First-principles data

Sc/Ta co-doped tetragonal ZrO$_2$ (P42/nmc) with 3.12% Sc and 3.12% Ta on the cation sites, fully relaxed Zr$_{30}$ScTaO$_{64}$ supercell, one special quasi-random structure by LDA (remark: not checked against measurements) => average ion-clamped dielectric constant ε$_∞$ 5.60
polar orthorhombic (Pca21) ZrO2 with Lu on 6.25% of the cation sites and compensating vacancies on 1.56% of the O sites, (111) film at 0% biaxial strain, one quasi-random Zr30Lu2O63 cell, single domain, axis 1 the long one and 3 along the polarization as counted from fluorite by PBEsol (remark: not checked against measurements) => d33,f (clamped film, out-of-plane) -1.46 pm/V
α-quartz SiO2 in P3221, interstitial Fe, net spin 3 μB at charge -1 and 2 μB at charge -2, in a metastable form at charge -1 by HISS (remark: a real capture probably passes through an excited state; such barriers missed their lab check, and real ones can be far lower) => classical electron trapping barrier from configuration-coordinate potential energy curves, defect charge -1 before capture 0.00 eV, Marcus barrier for conduction-band electron capture by the -1 charge state 0.00 eV
Si(111) with a monolayer of Cl (one on each outermost Si atom), etch step (*Si)3SiCl + MeOH(g) → (*Si)3Si(OCH3) + HCl(g) (MeOH replacing Cl), 1.15 nm² slab model by HSE06-D3(BJ)//r²SCAN+rVV10 with a ωB97M-V cluster correction (remark: not checked against measurements) => pre-reaction adsorption energy (negative = favorable) -0.18 eV, ΔE (separated reactants → separated products) 0.07 eV, final-state energy relative to the separated reactants (products still adsorbed) -0.10 eV, desorption energy of the gas-phase product 0.17 eV
Si dangling bond (backed by two Ge and one Si) with B in place of the Si near the interface of HfO2/SiO2 on Si0.75Ge0.25(001) strained to Si, 0.6 Å inside Si$_{0.75}$Ge$_{0.25}$ from its lower (001) interface with SiO$_2$ (interface 4) by HSE06 (remark: one site in one model; shallow levels aren't counted) => equilibrium charge state with E$_F$ = E$_{VBM}$ of Si$_{0.75}$Ge$_{0.25}$ 0.00 e, q (E$_F$ at Si$_{0.75}$Ge$_{0.25}$ CBM) -1 e
isolated neutral Mg–Nb diatomic system, spin-polarized (unrestricted), lowest state found by scalar-relativistic MP2 (remark: unlike r2SCAN's) => N↑ − N↓ at 1.4 Å separation 1, N↑ − N↓ at 1.6 Å separation 1
a-InGaZnO (In:Ga:Zn = 1:3:6), O atom (bonded to 1 Ga and 2 Zn; 3.16 Å from the defect) at an O vacancy (charge +2; the missing O was bonded to 1 In and 2 Zn; nearest metals In at 2.3 Å, Zn at 2.6 Å, Zn at 2.9 Å, Zn at 2.9 Å and Zn at 3.1 Å) by r2SCAN (remark: such values missed their lab check; a learned potential made the glass) => ¹⁷O QCC (C_Q) 6.19 MHz, quadrupolar asymmetry parameter η$_Q$ 0.16
Mo(110) with one threefold-site O atom per two top-layer Mo atoms (2×1 periodicity), surface Mo atom (bonded to O and 10 Mo, and to Cl of the adsorbate; 1.1 Å below the adsorbate-free surface's top heavy atom; one of 4 alike) beside the adsorbed product of the step TiCl4 → TiCl3* + Cl*, surface concentration Γ = 0.89 nm⁻² by RPBE ΔSCF on r²SCAN+rVV10 geometries (remark: its lab check passed, but had no case like this; the product may have lower forms) => Mo 3d5/2 core-electron binding energy (CEBE) from E$_F$ on a scale anchored to one measured line 228.00 eV, Mo 3d5/2 relative binding energy (substrate line set to zero) 0.10 eV
N$_2$OSi$_2$ in Cmc2$_1$, B$_{i}$ defect by G0W0 from r²SCAN + r²SCAN relaxation energies (remark: a lower state may be missing; a charge may not be stable; an unsure finite-size correction; the carriers may be the host's own; the host's gap may be too narrow; not converged with the cell's size; not checked against measurements) => (2-/3-) defect level above the top of the valence band 6.94 eV
surface-hydroxylated m-HfO$_2$($\bar{1}$11) (2.3 OH_t and 2.3 OH_br per nm²), surface O atom (bonded to Hf, and to Zr of the adsorbate; accepting an H bond from N, accepting an H bond from O; level with the adsorbate-free surface's top heavy atom) beside reacted Zr(NMe2)4 (split into C6H18N3Zr (on Hf and O) and C2H7N (with H from the slab, with no bond to the surface)), surface concentration Γ = 0.76 nm⁻² by r²SCAN ΔSCF on r²SCAN+rVV10 geometries (remark: its lab check passed, but had no case like this; other products may be lower) => O 1s core ionization energy (relative to the vacuum level of the surface with no adsorbate, calibrated using one experimental peak) 534.94 eV, O 1s relative binding energy (substrate line set to zero) -0.26 eV, initial-state contribution to the O 1s core-level shift relative to the substrate peak -0.17 eV, final-state contribution to the O 1s core-level shift relative to the substrate peak -0.09 eV
a-InGaZnO (In:Ga:Zn = 5:1:3), O atom (bonded to 1 In, 1 Ga and 2 Zn; 2.56 Å from the defect) at an O vacancy (charge 0; the missing O was bonded to 3 In and 1 Ga; nearest metals In at 2.0 Å, In at 2.1 Å, In at 2.3 Å, Ga at 2.6 Å and In at 3.5 Å) by r2SCAN (remark: such values missed their lab check; a learned potential made the glass; it may ionize in a larger cell) => ¹⁷O QCC (C_Q) 3.68 MHz, quadrupolar asymmetry parameter η$_Q$ 0.70
H–N bond scission of NH* to H* + N* over Ru(10$\bar{1}$5) by optB88-vdW//rev-vdW-DF2 (remark: not checked against measurements) => ΔE$_r$ (each adsorbed species calculated separately) -0.27 eV
cubic diamond (C), F$_{C}$ defect, q = 0, S = 3/2, approximately C_3v symmetry by r²SCAN on HSE06 geometries (remark: such values missed their lab check; a state with opposed spins is lower; not HSE06's ground state; not corrected for spin contamination) => D$_{SS}$ 2366 MHz, spin-spin ZFS parameter abs(E$_{SS}$) 0.00 MHz
dissociative ionization of gaseous TiCl$_2$I into TiCl$_2$ + I⁺ + 2 e⁻ by electron impact by ωB97M-V//ωB97X-D3(BJ) (remark: not checked against measurements; includes a large, rough spin-orbit shift) => minimum energy thermochemically required for the reaction at 0 K 13.13 eV
RuAl(110) (clean surface), C atom (in C11H22HfN3; bonded to 2 C and Hf, and to Al and Ru of the surface) of reacted HfCp(NMe2)3 (split into C11H22HfN3 (on Al and Ru) and H (on Ru)), surface concentration Γ = 1.00 nm⁻² by PBEsol ΔSCF on r²SCAN+rVV10 geometries (remark: not checked against measurements; other products may be lower) => core-level C 1s binding-energy shift (relative to C bonded to H, 2 C and Hf in gaseous HfCp(NMe2)3, after adding the adsorbate-free surface's work function) -1.24 eV
a-InGaZnO (In:Ga:Zn = 1:2:1), O atom (bonded to 1 In, 1 Ga and 1 Zn; 3.89 Å from the defect) at an O vacancy holding one H (charge +1; as H on metal; the missing O was bonded to 1 In and 2 Ga; nearest metals Ga at 1.8 Å, In at 1.9 Å, Ga at 2.2 Å, Ga at 3.6 Å and Ga at 3.7 Å) by LAK on r²SCAN geometries (remark: such values missed their lab check; a learned potential made the glass; includes a lasting rearrangement of the glass) => ¹⁷O QCC (C_Q) 3.92 MHz
an extra Cu atom in amorphous Y2Si2O7, Fermi level at mid-gap by HSE06 on r²SCAN geometries (remark: not checked against measurements; a learned potential made the glass) => most stable charge state 1 e
low-density non-crystalline InGaZnO$_4$ (mass density 5.24 g/cm³), In atom (bonded to 5 O; 3.99 Å from the defect) at an O vacancy holding two H (charge +2; as one H on metal and a hydroxyl; the missing O was bonded to 2 In and 2 Zn; nearest metals Zn at 1.9 Å, Zn at 2.0 Å, In at 2.3 Å, In at 2.7 Å and Ga at 3.5 Å) by LAK on r²SCAN geometries (remark: such values missed their lab check, which had only other elements; a learned potential made the glass) => ¹¹⁵In quadrupolar coupling constant C_Q 276 MHz
MgO (magnesium oxide), Sn$_{Mg}$ defect by DD-RSH-CAM => shortest Sn–O bond length, q = +2 2.04 angstrom, Δr(Sn) from the lattice site, q = +2 0.01 angstrom, shortest Sn–O bond length, q = 0 2.29 angstrom, Δr(Sn) from the lattice site, q = 0 0.00 angstrom
fluorinated bixbyite In2O3(111), with 3.4 F per nm², reaction In* + 3 F* + 2 Hacac(g) → In vacancy + InF(acac)2(g) + 2 HF(g) at a top In atom (originally bonded to 3 O and 3 F), 1.78 nm² cell by HSE06-D3(BJ)//r²SCAN+rVV10 (remark: r2SCAN+rVV10 missed its lab check on which materials etch) => total reaction energy per atom removed 4.87 eV
Mg-Hf co-doped wurtzite AlN with 16.7% Mg and 16.7% Hf on the cation sites, (0001)-oriented film at -3% biaxial strain, single Al$_{32}$Mg$_8$Hf$_8$N$_{48}$ special quasirandom structure, monodomain by PBEsol (remark: not checked against measurements) => C11 319 GPa, C12 158 GPa, C13 122 GPa, C33 288 GPa, C44 72 GPa
post-reaction complex of the gas-phase protolysis ZrF$_4$ + HI → ZrF$_3$I + HF, total electron spin 0 by ωB97X-D3(BJ) => length of the Zr–F bond that is cleaved in the reaction 2.45 angstrom, MBO(Zr–F) for the bond broken during the reaction 0.20, length of the H–I bond that is cleaved in the reaction 2.57 angstrom, MBO(H–I) for the bond broken during the reaction 0.09, Zr-I internuclear distance for the bond formed in going from reactants to products 2.75 angstrom, Mayer bond order of the Zr–I bond formed in the reaction 0.89
surface reaction Al(N(CH$_3$)$_2$)3(ads) → Al(N(CH$_3$)$_2$)2(ads) + N(CH$_3$)$_2$(ads) on IrAl(110) with mixed Al/Ir termination by RPBE//rev-vdW-DF2 (remark: this method puts whole depositions too far uphill) => ΔE$_r$ (each adsorbed species calculated separately) -0.06 eV
the gas-phase dissociative ionization e⁻ + Ge(OH)(hfac) → Ge(hfac)⁺ + OH + 2 e⁻, hfac: hexafluoroacetylacetonato by ωB97M-V//ωB97X-D3(BJ) (remark: not checked against measurements) => minimum energy thermochemically required for the reaction at 0 K 10.87 eV